Calculated properties

Mo thermal ALD process MoCl5/HI/H2 on Mo(110), doses: 10 Pa for 2 s then 100 Pa for 10 s then 100 Pa for 10 s, with 5 s purges by a mean-field microkinetic model on RPBE//rev-vdW-DF2 (worse than guessing on published processes) (remark: this model missed its lab check; no growth of Mo; that may be false, as this functional puts deposition too far uphill) => net Mo growth per cycle (100 °C) 0.00 atoms/nm², net Mo growth per cycle (200 °C) 0.030 atoms/nm²
thermal ALD of MoSi2 on Si-terminated tetragonal MoSi2(112) from MoOCl4, then SiCl4, then H2, doses: 10 Pa for 2 s then 100 Pa for 10 s then 100 Pa for 10 s, with 5 s purges by a mean-field microkinetic model on optB88-vdW//rev-vdW-DF2 (worse than guessing on published processes) (remark: this model missed its lab check; some by-products' volatility is assumed; saturation is unsure, as dense layers rebuild the surface; no growth of MoSi2, with solid SiO2 favoured; that may be false, as this functional puts deposition too far uphill; not yet steady) => net Mo growth per cycle (400 °C) 0.00 atoms/nm², net Si growth per cycle (400 °C) -0.0079 atoms/nm²
thermal ALD of Mo3Si on Si-terminated Mo3Si(110) from Mo((CH3)3CN)2(N(CH3)2)2, then Si3H8, doses: 10 Pa for 2 s then 100 Pa for 10 s, with 5 s purges by a mean-field microkinetic model on rev-vdW-DF2 (worse than guessing on published processes) (remark: this model missed its lab check; growth from the precursor alone may be false; the model has no sink for the precursor's carbon, so any that stays limits growth; saturation is unsure, as dense layers rebuild the surface; unlimited, CVD-like growth from an endless supply of gas, off the film's composition, with solid Si3N4 favoured; the precursor alone deposits more if its residues can form a compound) => net Mo growth per cycle (300 °C) 1.0 atoms/nm², net Si growth per cycle (300 °C) 2.0 atoms/nm²